Calculated properties

[DD-r2SCAN] θ-Al2O3 (C2/m), interstitial H next to interstitial H, in its lowest form at each charge (remark: the pair may not be bound; not checked against measurements): lowest principal value of the elastic dipole (positive if it expands the crystal) (charge -2, Fermi level at the valence band top) = 4.9 eV, middle principal value of the elastic dipole (positive if it expands the crystal) (charge -2, Fermi level at the valence band top) = 11.3 eV, highest principal value of the elastic dipole (positive if it expands the crystal) (charge -2, Fermi level at the valence band top) = 27.5 eV
[PBEsol ΔSCF on HSE06 geometries] amorphous ZrO2 on amorphous Al2O3, Al atom (bonded to 5 O at 1.78 to 1.97 Å; 1.7 Å from the defect's centre; 3.0 Å into the amorphous Al2O3 from the interface) at an O vacancy (charge +2; 3.1 Å into the amorphous Al2O3 from the interface) in a stack (remark: atoms' shifts narrowly missed their lab check; one small model of the interface; includes a wider rearrangement of the stack; atoms move off their sites; the defect has rebonded away from its first site; the frozen core made Al's shifts 12% off in test molecules): core-level Al 2p binding-energy shift (relative to the mean line inside the amorphous Al2O3 without the defect) = 0.89 eV, initial-state part of the Al 2p shift (relative to the mean line inside the amorphous Al2O3 without the defect) = 1.05 eV, final-state (screening) part of the Al 2p shift (relative to the mean line inside the amorphous Al2O3 without the defect) = -0.16 eV
[optB88-vdW//rev-vdW-DF2] B/W(110) adlayer system with atomic B, lateral cell area: 1.14 nm² (remark: lies above a mixture of thinner and denser layers in rev-vdW-DF2): mean formation energy per adsorbate (2.6 per nm², against BH3(g) and H2(g)) = -1.30 eV, mean formation energy per adsorbate (10.5 per nm², against BH3(g) and H2(g)) = -1.34 eV, mean formation energy per adsorbate (14.1 per nm², against BH3(g) and H2(g)) = -1.29 eV, mean formation energy per adsorbate (22.0 per nm², against BH3(g) and H2(g)) = -1.25 eV
[HSE06] 4H-silicon carbide, interstitial H atom next to a C vacancy defect, 4H polytype, charge 0, spin 1/2, on the quasi-cubic site of C, about Cs symmetry, nucleus: Si with 4 C at 1.88 to 1.90 Å, 3.14 Å from the atom with the most spin (remark: the isotropic part lacks core polarization): isotropic ²⁹Si hyperfine coupling a = -14.5 MHz, axial ²⁹Si hyperfine coupling b (A∥ = a + 2b) = -1.07 MHz
[r2SCAN+rVV10] organosilicate glass (SiCOH) with one methyl group to each Si (modelled as Si22C22O33H66), reaction Si-O + HCl → Si-Cl + H-O of one molecule with one Si-O bond, at one 1.63 Å bond picked as typical, with the attacked Si bonded to 3 O and 1 C, and the leaving O to 2 Si at an angle of 133° to the bond (remark: this method missed its lab check on reaction energies; the glass is a bond-switching model): free energy of reaction (each gas at 1 bar, 25 °C) = 0.87 eV, free energy of reaction (each gas at 1 bar, 400 °C) = 1.43 eV, free energy of reaction (each gas at 1 bar, 900 °C) = 2.14 eV
[r2SCAN+rVV10] polar orthorhombic (Pca21) HfO2 with La on 3.12% of the cation sites, Sc on 3.12% of the cation sites and compensating vacancies on 1.56% of the O sites, stress-free, one quasi-random Hf30LaScO63 cell: volume per cation site = 33.35 Å³, mean polar displacement of the anions from their fluorite sites = 0.281 Å
[r2SCAN+rVV10] Si-doped tetragonal ZrO2 (P42/nmc) with 18.8% of the cation sites substituted, fully relaxed, single Zr26Si6O64 SQS (remark: not checked against measurements; the tetragonal cell is distorted, and is tetragonal only on average): shortest edge of the pseudocubic cell = 4.999 Å, middle edge of the pseudocubic cell = 5.030 Å, longest edge of the pseudocubic cell = 5.238 Å
[LAK on r2SCAN geometries] amorphous In-Ga-O with In:Ga = 1:1, O atom (bonded to 1 In and 2 Ga; 3.99 Å from the defect) at an O vacancy (charge 0; the missing O was bonded to 3 In; nearest metals In at 1.8 Å, In at 2.0 Å, In at 2.0 Å, Ga at 3.2 Å and In at 3.6 Å) (remark: such values missed their lab check; a learned potential made the glass): quadrupole coupling C_Q of ¹⁷O = 5.85 MHz